Task: estimate the PBEsol on HSE06 geometries result for interstitial H (charge -1; 2.6 Å into the Si from the interface; nearest its centre are H at 0.0 Å, Si at 1.7 Å and Si at 2.4 Å) in a stack of SiO2/Si(110) (remark: atoms' shifts narrowly missed their lab check; one small model of the interface).
Answer: initial-state Si 2p binding-energy shift caused by the defect (one atom 1.7 Å from the defect's centre) -0.86 eV, initial-state Si 2p binding-energy shift caused by the defect (one atom 2.4 Å from the defect's centre, the lower in value of 2 sorts there) -0.45 eV, initial-state Si 2p binding-energy shift caused by the defect (one atom 2.4 Å from the defect's centre, the higher in value of 2 sorts there) -0.39 eV, initial-state Si 2p binding-energy shift caused by the defect (one atom 2.5 Å from the defect's centre) -0.56 eV, initial-state Si 2p binding-energy shift caused by the defect (mean over 2 atoms 2.6 Å from the defect's centre, the lower in value of 2 sorts there) -0.57 eV and initial-state Si 2p binding-energy shift caused by the defect (one atom 2.6 Å from the defect's centre, the higher in value of 2 sorts there) -0.43 eV

Q: What does PBEsol on HSE06 geometries give for interstitial C (charge +1; spin moment 1 μB; 1.1 Å into the amorphous SiO2 from the interface; nearest its centre are C at 0.0 Å, O at 1.1 Å and C at 1.3 Å) in a stack of SiO2 on (1-100) 4H-SiC (remark: atoms' shifts narrowly missed their lab check; one small model of the interface; includes a wider rearrangement of the stack; atoms move off their sites)?
A: The initial-state Si 2p binding-energy shift caused by the defect (one atom 2.9 Å from the defect's centre) is 1.10 eV, the initial-state O 1s binding-energy shift caused by the defect (one atom 3.1 Å from the defect's centre) is 0.60 eV, the initial-state C 1s binding-energy shift caused by the defect (one atom 3.2 Å from the defect's centre) is 0.62 eV, the initial-state C 1s binding-energy shift caused by the defect (one atom 3.4 Å from the defect's centre) is 0.64 eV, the initial-state Si 2p binding-energy shift caused by the defect (one atom 3.4 Å from the defect's centre) is 0.65 eV and the initial-state C 1s binding-energy shift caused by the defect (one atom 3.5 Å from the defect's centre) is 0.45 eV.

Q: What does PBEsol on HSE06 geometries give for a Si dangling bond (backed by one Ge, one O and one Si) with added S (charge -1; 0.2 Å into the Si0.75Ge0.25 from the Si0.75Ge0.25/SiO2 interface at the channel's upper face; nearest its centre are S at 1.0 Å, Si at 1.0 Å and O at 2.4 Å) in a stack of HfO2/SiO2 on strained Si0.75Ge0.25(001) with the in-plane lattice constant of Si (remark: atoms' shifts narrowly missed their lab check; one small model of the interface; the alloy is an ordered stand-in)?
A: The initial-state Si 2p binding-energy shift caused by the defect (one atom 3.8 Å from the defect's centre, the higher in value of 2 sorts there) is -0.19 eV, the initial-state Si 2p binding-energy shift caused by the defect (one atom 3.9 Å from the defect's centre) is -0.28 eV, the initial-state Si 2p binding-energy shift caused by the defect (one atom 4.0 Å from the defect's centre) is -0.16 eV, the initial-state Si 2p binding-energy shift caused by the defect (one atom 4.2 Å from the defect's centre) is -0.28 eV and the initial-state Ge 2p binding-energy shift caused by the defect (one atom 4.5 Å from the defect's centre) is -0.27 eV.

Task: estimate the PBEsol on HSE06 geometries result for a Si dangling bond (backed by two Si and one O) with added F (charge 0; at the Si/SiO2 interface at the channel's lower face; nearest its centre are Si at 0.8 Å, F at 0.8 Å and O at 2.0 Å) in a stack of HfO2/SiO2 on Si(001), model 2 (remark: atoms' shifts narrowly missed their lab check; one small model of the interface).
Answer: initial-state Si 2p binding-energy shift caused by the defect (one atom 0.8 Å from the defect's centre) 0.61 eV, initial-state O 1s binding-energy shift caused by the defect (one atom 2.0 Å from the defect's centre) 0.11 eV, initial-state Si 2p binding-energy shift caused by the defect (mean over 2 atoms 2.7 Å from the defect's centre) -0.01 eV, initial-state Si 2p binding-energy shift caused by the defect (one atom 3.7 Å from the defect's centre) 0.06 eV, initial-state O 1s binding-energy shift caused by the defect (one atom 3.7 Å from the defect's centre) 0.00 eV and initial-state O 1s binding-energy shift caused by the defect (mean over 2 atoms 3.8 Å from the defect's centre) -0.01 eV

Task: estimate the PBEsol on HSE06 geometries result for a Ge dangling bond (backed by two Si and one Ge) (charge 0; spin moment 1 μB; 0.9 Å into the Si0.5Ge0.5 from the interface; nearest its centre are Ge at 0.0 Å, Si at 2.4 Å and Si at 2.4 Å) in a stack of SiO2 on the (001) surface of relaxed Si0.5Ge0.5 (remark: atoms' shifts narrowly missed their lab check; one small model of the interface; the alloy is an ordered stand-in).
Answer: initial-state Si 2p binding-energy shift caused by the defect (mean over 2 atoms 4.2 Å from the defect's centre) 0.00 eV

Task: estimate the PBEsol on HSE06 geometries result for a Si dangling bond (backed by three Si, a model of the Pb1 centre) with added O (charge -1; 0.2 Å into the Si from the interface; nearest its centre are O at 0.8 Å, Si at 0.8 Å and Si at 2.4 Å) in a stack of Si4O5N2/Si(001) (remark: atoms' shifts narrowly missed their lab check; one small model of the interface).
Answer: initial-state Si 2p binding-energy shift caused by the defect (one atom 4.0 Å from the defect's centre) -0.49 eV, initial-state O 1s binding-energy shift caused by the defect (one atom 4.0 Å from the defect's centre) -0.25 eV, initial-state N 1s binding-energy shift caused by the defect (one atom 4.3 Å from the defect's centre) -0.93 eV, initial-state Si 2p binding-energy shift caused by the defect (one atom 4.3 Å from the defect's centre) -0.23 eV and initial-state Si 2p binding-energy shift caused by the defect (one atom 4.5 Å from the defect's centre) -0.59 eV

Q: What does PBEsol on HSE06 geometries give for a Si dangling bond (backed by two Si and one O) (charge 0; spin moment 1 μB; 0.5 Å into the Si from the Si/SiO2 interface at the channel's lower face; nearest its centre are Si at 0.0 Å, O at 1.6 Å and Si at 2.3 Å) in a stack of Hf0.5Zr0.5O2/SiO2 on Si(001) (remark: atoms' shifts narrowly missed their lab check; one small model of the interface)?
A: The initial-state Si 2p binding-energy shift caused by the defect (mean over 2 atoms 4.3 Å from the defect's centre) is 0.01 eV.

Q: What does PBEsol on HSE06 geometries give for a Ge vacancy (charge -1; spin moment 1 μB; 3.5 Å into the Si0.5Ge0.5 from the interface; nearest its centre are Si at 1.9 Å, Si at 2.0 Å and Ge at 2.0 Å) in a stack of pseudomorphic Si0.5Ge0.5 on Si(001) (remark: atoms' shifts narrowly missed their lab check; one small model of the interface)?
A: The initial-state Si 2p binding-energy shift caused by the defect (one atom 4.4 Å from the defect's centre) is -0.19 eV.